DFT results

[rev-vdW-DF2] the reaction HF* → F* + H* on N/Ti-terminated TiN(100) (remark: this method missed its lab check; no saddle, as the path falls straight to the products; a reactant or product has no intact minimum): Ea,app along the proposed path (gas-phase reactant as reference) = -0.57 eV